Calculated properties

Q: What does LAK on r2SCAN geometries give for an O atom (neighbours Ga at 1.99 Å (which has 5 O), Ga at 2.01 Å (6 O), In at 2.17 Å (5 O), In at 2.49 Å (6 O); 2.28 Å from the defect) at an O vacancy with one H 2.3 Å away (charge 0; as H on metal; the missing O was bonded to 2 In and 1 Ga; the metals nearest to the vacant site are Ga at 1.6 Å, In at 1.9 Å, In at 3.3 Å, In at 3.4 Å and Ga at 3.6 Å) in amorphous oxide with a metal composition of In:Ga:Zn = 2:3:1 (remark: not checked against measurements; a learned potential made the glass; this form is never the stable one in HSE06)?
A: The isotropic component of the ¹⁷O hyperfine tensor is -56.0 MHz, the smallest-magnitude principal component of the oxygen-17 hyperfine interaction is -41.9 MHz, the oxygen-17 principal hyperfine parameter A of intermediate magnitude is -42.5 MHz and the ¹⁷O hyperfine coupling A_zz (largest-magnitude principal value) is -83.6 MHz.

Task: estimate the LAK with a full core hole on r2SCAN geometries result for an O atom (neighbours Ga at 1.84 Å (which has 4 O), Ga at 1.86 Å (4 O), Zn at 1.96 Å (4 O)) in amorphous gallium-zinc oxide (2:1 Ga:Zn) (no defects, quench #5, broadening = 1 eV, energy calibrated to expt. ZnO peak) (remark: not checked against measurements; a learned potential made the glass).
Answer: cross section at the 1st of 2 maxima in the O K-edge NEXAFS spectrum 1.05 Mb and peak absorption cross section at the oxygen K edge (2nd peak out of 2) 1.07 Mb

Q: What does DFT-r2SCAN give for Ba on Hf's site next to Sn on Hf's site in monoclinic HfO2 [P21/c] (charge -2) (remark: such values missed their lab check, which had only other elements)?
A: The initial-state Hf 4f BE shift vs. pristine bulk (one atom at 3.0 Å from the defect center, lower-valued of 2 distinct environments there) is -0.71 eV and the Hf 4f BE(defective) − BE(pristine), initial state only, single atom, higher-valued of 2 kinds of site at 3.0 Å from the defect centre is -0.43 eV.

Task: estimate the RPBE ΔSCF on r2SCAN+rVV10 geometries result for a Mo atom (in C5MoO5; bonded to 5 C, and to 4 Cu of the surface) of reacted Mo(CO)6 (split into C5MoO5 (on Cu) and CO (on Cu)) on uncovered (100) face of copper (surface concentration Γ = 0.99 nm⁻²) (remark: its lab check passed, but had no case like this; its calibration, in a metal, may not carry over; other products may be lower; less sure for a transition metal in a compound).
Answer: Mo 3d5/2 core-level binding energy relative to E_F (calibrated against one experimental peak) 228.00 eV

Task: estimate the ωB97M-V/C-PCM//B3LYP-D4 result for the aqueous cleavage of the Si-N bond of Si(CH3)(NH2)2-NHSiH3 (a cluster model of SiCN) by H3PO4 with H3O⁺ (3 further explicit waters, etchant at 1 mol/L, its parts already together, associative path) (remark: this method missed its lab check).
Answer: relative Gibbs energy of the post-reaction complex (25 °C, separated reactants as zero) -79.6 kJ/mol

Q: What does DFT-r2SCAN give for an added In atom in a-CaMgSi2O6 (charge state q = +2, lowest-energy site per supercell, averaged over supercells) (remark: a learned potential made the glass)?
A: The atoms-in-molecules (AIM) charge on In is 1.40 e and the M_tot is 1 μB.

Task: estimate the one-shot HSE06 on r2SCAN+rVV10 orbitals and geometries result for a free-standing (111) film of 6 cation layers cut from monoclinic (P21/c) HfO2 (bare, doped with 1 Si for Hf per 49 Å² cell, dopants in the outermost cation layer) (remark: not checked against measurements; the k-mesh can miss a band edge).
Answer: ionisation energy at the face closer to the dopants 8.06 eV, IE (face away from the dopants) 7.74 eV, dopant-side electron affinity 2.52 eV, electron affinity (EA) at the face farther from the dopants 2.19 eV and computed band gap (counting any surface states) 5.5 eV

Q: What does r2SCAN ΔSCF give for a pair made of a substitutional bismuth impurity and a substitutional tellurium impurity (Bi_Si–Te_Si) in c-Si (charge +1, atom: Te with 6 Si at 2.55 to 3.18 Å and 1 Bi at 3.23 Å, part of the defect) (remark: such values missed their lab check, which had only other elements; one k-point can split like atoms by about 0.3 eV)?
A: The Te 3d binding energy minus that of tellurium substituting for silicon in charge state +2 is -1.29 eV, the Te 3d BE shift due to initial-state effects, relative to the Te-on-Si defect at q = +2 is -1.22 eV and the core-hole screening contribution to the Te 3d binding-energy shift with respect to substitutional Te_Si with charge +2 is -0.07 eV.

Q: What does r2SCAN+rVV10 give for the reaction Si-O + HBr → Si-Br + H-O of one molecule with one Si-O bond in vitreous Si4O5N2 (one representative site, d(Si–O) = 1.61 Å, ∠Si–O–Si = 149°, attacked Si bound to 3 O + 1 N, leaving O to 2 Si) (remark: not checked against measurements; a learned potential made the glass)?
A: The initial-state energy (molecule next to the bond) referenced to the free gas and the bare glass is 1.50 eV.

Q: What does r2SCAN+rVV10//rev-vdW-DF2 give for N2H4 adsorbed on Rh(111) precovered with 1.9 (Cp) per nm² (1.57 nm² cell) (remark: the same calculation in rev-vdW-DF2 missed its lab check on clean surfaces; the slab's lower magnetic state isn't used)?
A: The E_ads (negative if bound) is -1.36 eV.

Q: What does HSE06 on r2SCAN geometries give for an extra Ru atom in amorphous Sc2O3 (Fermi level at mid-gap) (remark: not checked against measurements; a learned potential made the glass)?
A: The most stable charge state is 2 e.

Q: What does r2SCAN+rVV10 give for a Cl atom (in Cl4Ta; bonded to Ta, and to Co of the surface; one of 2 alike) of the adsorbed product of the step TaCl5 → TaCl4* + Cl* on uncovered (0001) face of cobalt (surface concentration Γ = 1.19 nm⁻²) (remark: the product may have lower forms)?
A: The d_Cl-Ta is 2.38 angstrom, the adsorbate–substrate bond distance d(Cl–Co) is 2.54 angstrom and the vertical position with respect to the top non-H surface atom prior to adsorption is 2.6 angstrom.

Q: What does DFT-HSE06 give for a pair made of chlorine replacing oxygen and fluorine replacing oxygen (Cl_O–F_O) in alpha-Al2O3 (charge +1, spin 1/2, about C1 symmetry, nucleus: Al with 4 O at 1.77 to 2.01 Å and 1 Cl at 2.18 Å, 2.56 Å from the atom with the most spin) (remark: this charge is never the stable one; the sign means little, as η is near 1)?
A: The ²⁷Al quadrupolar coupling constant is -6.23 MHz and the EFG asymmetry parameter η is 0.92.

Task: estimate the HSE06 on r2SCAN geometries result for an O atom (bonded to 4 Zn; 3.94 Å from the defect) at an O vacancy (charge 0; the missing O was bonded to 3 In and 1 Zn; nearest metals In at 1.8 Å, In at 2.0 Å, Zn at 2.5 Å, In at 2.7 Å and In at 3.5 Å) in amorphous indium-zinc oxide (1:3 In:Zn) (remark: such values missed their lab check; a learned potential made the glass; it may ionize in a larger cell).
Answer: ¹⁷O quadrupole coupling C_Q (eQV_zz/h) 2.39 MHz

Q: What does HSE06 ΔSCF on r2SCAN+rVV10 geometries give for an I atom (in H2ISi; bonded to Si, and to Cu of the surface) of reacted SiH2I2 (split into H2ISi (on Cu and O) and I (on Cu)) on bare Cu2O(111) (coverage 0.81 per nm²) (remark: not checked against measurements; another termination may be more stable; the surface is metastable, as it has a lower form; includes a rearrangement of the slab; other products may be lower)?
A: The E_B(I 3d5/2) − E_B(I 3d5/2, I bonded to Si in SiH2I2 gas) is -0.81 eV.

Task: estimate the r2SCAN+rVV10 result for the band of the in-plane vibration of H bonded to three Mo (mixed with the up-and-down vibration of H bonded to three Mo; the lower in wavenumber of 2 such; one mode per cell) at the reacting site before the step NMe2* + H* → HNMe2 (earlier: HNMe2 dissociates at a bond to H) on uncovered (110) face of molybdenum (in-plane cell area of 1.1 nm²) (remark: such values missed their lab check in r2SCAN+rVV10).
Answer: harm. freq. 783 cm^-1 and harmonic vibrational frequency upon H-to-D isotopic substitution 554 cm^-1

Q: What does RPBE on r2SCAN geometries give for Pd on Al's site in V2AlC [P63/mmc] (remark: not checked against measurements)?
A: The solution energy of Pd relative to bulk Pd and bulk Al is 0.12 eV.

Q: What does r2SCAN+rVV10 give for one N2 molecule in vitreous GeSe2 (at rest in the deepest energy well of a single cell, centered 3.3 Å from the closest atom of the undisturbed matrix, with a closest contact of 3.42 Å between N and Se) (remark: a learned potential made the glass)?
A: The highest harmonic frequency from the guest-only partial Hessian is 2480 cm^-1, the 2nd highest harmonic frequency of the guest (host atoms fixed) is 130 cm^-1, the harmonic vibrational frequency of the guest's 3rd highest mode with the glass atoms frozen is 110 cm^-1, the 4th highest harmonic eigenfrequency of the guest with the glass immobilised is 90 cm^-1, the 5th highest harmonic eigenfrequency of the guest with the glass immobilised is 60 cm^-1 and the 6th highest harmonic eigenfrequency of the guest with the glass immobilised is 60 cm^-1.

Task: estimate the G0W0@ωB97X-D3(BJ)//ωB97X-D3(BJ) result for gaseous PH(SiH3) (name: hydrido(silyl)phosphorus) (remark: not checked against measurements).
Answer: electron binding energy of occupied level 7, numbered downward from the highest with degenerate levels taken together 13.4 eV, electron binding energy of occupied level 8, numbered downward from the highest with degenerate levels taken together 17.5 eV, electron binding energy of occupied level 9, numbered downward from the highest with degenerate levels taken together 19.9 eV and electron binding energy of occupied level 10, numbered downward from the highest with degenerate levels taken together 20.5 eV

Q: What does rev-vdW-DF2 give for the band of the torsion of OH bonded to Si (mixed with the wag of NH2 bonded to N and Ru; one mode per cell) at the reacting site after the step O-Ru(EtCp)* + N2H4 → O-Ru(NHNH2)* + EtCpH (earlier: Ru(EtCp)(dmpd) binds at O-H and loses dmpd as Hdmpd; dmpd = 2,4-dimethylpentadienyl) on α-cristobalite SiO2(101) with 4.9 single silanols per nm² (1.6 nm² cell) (remark: not checked against measurements; the product may have lower forms)?
A: The IR intensity per cell with the field normal to the surface is 5.5 km/mol.

Task: estimate the r2SCAN with HSE06 band edges result for niobium replacing magnesium (Nb_Mg) in rutile MgF2 (under the most favourable growth conditions for the dopant, Δμ_Nb = 0 eV and Δμ_Mg = -3.05 eV relative to the elemental phases) (remark: not checked against measurements).
Answer: energy of formation for net charge +1 with the electron chemical potential at the VBM -4.32 eV, energy of formation for net charge 0 with the electron chemical potential at the VBM 2.12 eV and defect formation energy with E_F halfway between the VBM and CBM 0.41 eV

Task: estimate the G0W0@ωB97X-D3(BJ)//ωB97X-D3(BJ) result for gaseous Ti(NHMe)(NMe2)3 (name: tris(dimethylamido)(methylamido)titanium) (remark: not checked against measurements).
Answer: electron binding energy of occupied level 7, numbered downward from the highest with degenerate levels taken together 12.8 eV, electron binding energy of occupied level 8, numbered downward from the highest with degenerate levels taken together 13.5 eV, electron binding energy of occupied level 9, numbered downward from the highest with degenerate levels taken together 13.7 eV, electron binding energy of occupied level 10, numbered downward from the highest with degenerate levels taken together 14.3 eV, electron binding energy of occupied level 11, numbered downward from the highest with degenerate levels taken together 14.7 eV and electron binding energy of occupied level 12, numbered downward from the highest with degenerate levels taken together 15.1 eV

Q: What does r2SCAN-D4/SMD//B3LYP-D4 with 12 explicit outer waters give for the solution-phase equilibrium [Ba(H3SiO4)(H2O)8]⁺ ⇄ [Ba(H2SiO4)(H2O)8] + H⁺ (solvent: water) (ligand, in any protonation state: silicate) (remark: the same calculation in ωB97M-V/SMD missed its lab check; the method's mean absolute error on like measurements is 2.6 log units)?
A: The pKa value at 25 °C is 6.7.

Task: estimate the HISS result for a Si dangling bond (backed by three N) with the Si replaced by As, near the interface of Si3N4 on the polar faces of Al0.25Ga0.75N (1.0 Å into amorphous Si3N4 from interface 2 (N face, (000-1), of Al0.25Ga0.75N)) (remark: one site in one model; the same calculation in HSE06 missed its lab check).
Answer: thermodynamic charge-state transition energy (0/-1) from the valence band top of Al0.25Ga0.75N 3.87 eV